Formula & Symmetry & Functional & Result \\
\hline
CaLaY$_2$S$_4$ & P2/m & r2SCAN & size of the La NMR quadrupolar coupling C$_Q$ 7.75 MHz; highest NQR transition frequency for La 1.63 MHz \\
CaIn$_2$Bi$_2$ & I4/mmm & r2SCAN+rVV10 & size of the In NMR quadrupolar coupling C$_Q$ 251 MHz; highest NQR transition frequency for In 41.9 MHz; V$_{zz}$(Bi) 52.3 ×10²¹ V/m²; EFG asymmetry parameter η at the Bi site 0.00; size of the Bi NMR quadrupolar coupling C$_Q$ 534 MHz; highest NQR transition frequency for Bi 89.0 MHz \\
Ta$_2$Ni$_3$Si & P6$_3$/mmc & r2SCAN & size of the Ni NMR quadrupolar coupling C$_Q$ 3.78 MHz; highest NQR transition frequency for Ni 1.94 MHz; V$_{zz}$(Si) -0.87 ×10²¹ V/m²; EFG asymmetry parameter η at the Si site 0.00 \\
Cs$_2$Zr(IO$_3$)$_6$ & R-3 & r2SCAN & size of the Zr NMR quadrupolar coupling C$_Q$ 1.47 MHz; highest NQR transition frequency for Zr 0.440 MHz; V$_{zz}$(I) -57.1 ×10²¹ V/m²; EFG asymmetry parameter η at the I site 0.39; size of the I NMR quadrupolar coupling C$_Q$ 949 MHz; highest NQR transition frequency for I 277 MHz \\
ScZrRhZn & P4mm & r2SCAN & size of the Zr NMR quadrupolar coupling C$_Q$ 4.78 MHz; highest NQR transition frequency for Zr 1.43 MHz; V$_{zz}$(Rh) -2.93 ×10²¹ V/m²; EFG asymmetry parameter η at the Rh site 0.00; V$_{zz}$(Zn) 2.53 ×10²¹ V/m²; EFG asymmetry parameter η at the Zn site 0.00 \\
HfNiRhCu & Pmmm & r2SCAN & size of the Ni NMR quadrupolar coupling C$_Q$ 15.0 MHz; highest NQR transition frequency for Ni 8.63 MHz; V$_{zz}$(Rh) -11.1 ×10²¹ V/m²; EFG asymmetry parameter η at the Rh site 0.12; V$_{zz}$(Cu) 2.94 ×10²¹ V/m²; EFG asymmetry parameter η at the Cu site 0.88 \\
RbPt2S3 & R-3m & r2SCAN & size of the S NMR quadrupolar coupling C$_Q$ 10.7 MHz; highest NQR transition frequency for S 5.49 MHz \\
Ti2CoNi & P4/mmm & r2SCAN & size of the Co NMR quadrupolar coupling C$_Q$ 13.3 MHz; highest NQR transition frequency for Co 2.78 MHz; V$_{zz}$(Ni) -0.81 ×10²¹ V/m²; EFG asymmetry parameter η at the Ni site 0.37; size of the Ni NMR quadrupolar coupling C$_Q$ 3.19 MHz; highest NQR transition frequency for Ni 1.63 MHz \\
PtAsBr & P4$_2$/mmc & r2SCAN+rVV10 & size of the Br NMR quadrupolar coupling C$_Q$ 227 MHz; highest NQR transition frequency for Br 119 MHz \\
Sr$_2$Sc$_2$Sn$_2$O & I4/mmm & r2SCAN & size of the O NMR quadrupolar coupling C$_Q$ 0.703 MHz; highest NQR transition frequency for O 0.211 MHz \\
K$_2$Zn(SeO$_3$)$_2$ & R-3m & r2SCAN & size of the Zn NMR quadrupolar coupling C$_Q$ 1.63 MHz; highest NQR transition frequency for Zn 0.489 MHz; V$_{zz}$(Se) -34.9 ×10²¹ V/m²; EFG asymmetry parameter η at the Se site 0.00; V$_{zz}$(O) 13.4 ×10²¹ V/m²; EFG asymmetry parameter η at the O site 0.16 \\
MgHf$_2$Ti & P4/mmm & r2SCAN & size of the Hf NMR quadrupolar coupling C$_Q$ 260 MHz; highest NQR transition frequency for Hf 55.7 MHz; V$_{zz}$(Ti) -0.92 ×10²¹ V/m²; EFG asymmetry parameter η at the Ti site 0.00; size of the Ti NMR quadrupolar coupling C$_Q$ 5.50 MHz; highest NQR transition frequency for Ti 1.18 MHz \\